Simulation summary

Crystal & Symmetry & System & Theory & Remark & Result \\
\hline
wurtzite GaN & - & (V_N + S_N) complex, spin state with total moment 0 μB for defect charge +2 and 1 μB for defect charge +1 & DD-r2SCAN & the pair isn't bound at some charges; such values missed their lab check & emission FWHM at 0 K for hole capture in charge state +1 0.39 eV \\
m-HfO2 & - & (Ta_Hf + Sc_Hf) complex, most stable geometry for each charge state & hybrid DFT (HSE06) & the supercell may bias an open shell's anisotropy; not checked against measurements & (0/-1) charge transition level above the VBM at -1.5% hydrostatic volume change 4.861 eV; (0/-1) charge transition level above the VBM at +1.5% hydrostatic volume change 4.755 eV; (0/-1) charge transition level above the VBM at -2% biaxial strain in the (001) plane 4.949 eV; (0/-1) charge transition level above the VBM at +2% biaxial strain in the (001) plane 4.686 eV; ε(0/-1) − E_VBM under [100] uniaxial stress at -1% strain 4.853 eV; ε(0/-1) − E_VBM under [100] uniaxial stress at +1% strain 4.741 eV \\
Ti3SiC2 & #194 & V_Ti–H complex, energetically preferred Ti site, 3 Ti in the coordination shell of H, a single Si transferred to the Ti sublattice from its normal position & RPBE on rescaled r2SCAN geometries & not checked against measurements; the lone vacancy reconstructs, with one Si atom moved from its own site to a site of Ti & vacancy trapping energy of interstitial hydrogen neglecting zero-point energy (positive when trapping is favorable) 1.19 eV; zero-point-corrected vacancy binding energy E_bind of interstitial H (ZPE from r2SCAN, positive when binding is favorable) 1.11 eV \\
Si(001) with an overlayer of Si3N4 & - & Si atom (bonded to 1 H at 1.48 Å, 2 N at 1.73 to 1.75 Å and 1 Si at 2.41 Å; bonded to the added H; 0.2 Å into the amorphous Si3N4 from the interface) at interstitial H (charge -1; 0.8 Å into the Si from the interface) in a stack & PBEsol ΔSCF on HSE06 geometries & atoms' shifts narrowly missed their lab check; one small model of the interface; the frozen core made Si's shifts 12% too large in test molecules & Si 2p BE shift vs. the same atom without the defect -1.15 eV; initial-state component of the Si 2p CLS vs. the same atom in the defect-free cell -1.16 eV; core-hole screening contribution to the Si 2p shift with respect to the same atom in the absence of the defect 0.01 eV \\
monoclinic (P21/c) ZrO2 with Ge on 6.25% of the cation sites and Ti on 6.25% of the cation sites & - & stress-free, one quasi-random Zr28Ge2Ti2O64 cell & r2SCAN+rVV10 & not checked against measurements & shortest pseudocubic lattice parameter 5.104 Å; intermediate-length cell edge in the pseudocubic setting 5.134 Å; longest pseudocubic axis 5.339 Å \\
aqueous etching of the Hf–O linkage of the cluster Hf(OH)3-OAl(OH)2(H2O), a model of doped or mixed HfO2, by H3PO4 & - & microsolvated by 3 extra waters, 1 mol/L etchant, metal binds the entering ligand first & r2SCAN-D4/SMD//B3LYP-D4 & this method missed its lab check; the change with temperature is unreliable; the metal has fewer neighbors than in many solids, so may react far more easily than its film; the metal may hold too few waters; ωB97M-V's barriers on metals are below measured ones; forms with a further bridge, which can be much lower, were left out & log10(k_Eyring/s⁻¹) per bond at 80 °C with 1 mol/L etchant 7.7; log10(k_Eyring/s⁻¹) per bond at 160 °C with 1 mol/L etchant 8.5 \\
SiC & #186 & chlorine on the carbon sublattice at the C core of a basal 90° Shockley partial, 4H polytype, Burgers vector 1/3⟨1-100⟩, line along ⟨11-20⟩, glide plane (0001), core structure: glide set, with the single-period reconstruction, one defect per 12.3 Å of line & HSE06 on r2SCAN geometries & not checked against measurements & most stable charge state at the dislocation core with the Fermi level at mid-gap 1 e; ground-state charge of the defect in bulk material away from the dislocation, EF at the middle of the band gap 3 e; ε(+2/+1) − E_VBM,bulk at the core 1.36 eV; ε(+1/-1) − E_VBM,bulk at the core 2.43 eV; Fermi level above the bulk VBM at which the defect in the bulk changes between charge states +3 and +2 1.85 eV; Fermi level above the bulk VBM at which the defect in the bulk changes between charge states +2 and +1 2.23 eV \\
amorphous LaAlO3 with one added Ti atom & - & for q = +1, averaged over cells with only the lowest-energy site of each counted & DFT (r2SCAN) & this method missed its lab check; a learned potential made the glass; charge or spin leaves the guest in some cells & NN distance around Ti 1.97 Å \\
the reaction AlH3(N(CH3)3)* → AlH3* + N(CH3)3* on Al/Ru-terminated RuAl(110) & - & - & r2SCAN+rVV10//rev-vdW-DF2 & the same calculation in rev-vdW-DF2 missed its lab check; it probably has a faster way to split; the slab's lower magnetic state isn't used & activation energy from the adsorbed reactant 0.74 eV; transition-state energy referenced to the vapour-phase reactant -3.39 eV \\
product adduct in the gas-phase ligand-exchange reaction of HfH2(CH3O)2 with SiH4 to give HfH3(CH3O) and SiH3OCH3 & - & spin singlet & ωB97X-D3(BJ) & - & r_Si–O (bond formed during the reaction) 1.71 Å; Mayer bond order (MBO) of the Si–O bond created during the reaction 0.84 \\
HNMe2 adsorbed on bare tetragonal SrTiO3(001), SrO-ended & - & non-dissociative adsorption, θ = 0.83 nm⁻² & r2SCAN+rVV10 & the real surface's reconstruction is left out & binding energy to the surface (negative if bound) -0.86 eV \\
initially bare Si(100), with buckled dimers (p(2×2)), after adding 13.5 F per nm² & - & one impact of a neutral 75 eV Ar atom, incident along the normal, aimed at a point 0.1 Å from the middle of the widest gap between the top atoms, on a line that passes 1.44 Å from F 0.5 Å below the top and 0.89 Å from Si 3.5 Å below the top, slab at 0 K, depths below the host's highest atom, negative above it & r2SCAN molecular dynamics & the slab is thin for this impact; one trajectory, not a mean & projectile depth after 0.7 fs -3.00 Å; projectile depth after 4.1 fs -2.35 Å; projectile depth after 7.5 fs -1.70 Å; projectile depth after 10.9 fs -1.05 Å; projectile depth after 14.4 fs -0.41 Å; projectile depth after 17.9 fs 0.23 Å \\
Pt-Ti compound Pt3Ti & #221 & brittle cleavage parallel to the (111) crystallographic plane, Cu₃Au-type, interplanar spacing 2.26 Å at the cut, Pt and Ti exposed on both fracture surfaces & DFT (r2SCAN) & not checked against measurements & relaxed cleavage energy (sum over both faces, 1×1 cell) 3.67 J/m2; unrelaxed work of separation (both surfaces combined) 4.00 J/m2; theoretical cohesive strength for rigid-block separation 30.6 GPa; critical opening δc at peak cohesive stress 0.5 Å; rigid separation energy per cut bond 0.55 eV \\
bare (-111) surface of the monoclinic polymorph of ZrO2 & - & ordered monolayer of the thiol C11H22S (R-SH → RS* + H*, R = undec-10-enyl, H* on a surface anion), surface density 2.25 molecules per nm², 1 in each cell & BEEF-vdW on rev-vdW-DF2 geometries & this kind of calculation missed its lab check; such changes were mostly too negative & work function shift relative to the uncoated surface, from the vacuum potential step in the absence of band bending -0.60 eV \\
reaction cyclo[C(CH3)(SiCl3)CHCHCHCH]* → cyclo[C(CH3)(SiCl2)CHCHCHCH]* + Cl* on Si-terminated HfSi(210) (axes b < c < a) & - & - & RPBE//rev-vdW-DF2 & - & transition-state energy referenced to the vapour-phase reactant 1.47 eV \\
a single Na adatom on monolayer WSe2 & - & - & rev-vdW-DF2 & the same calculation in r2SCAN+rVV10 missed its lab check on metal adatoms & energy of adsorption from the free atom (negative for stable adsorption) -0.705 eV \\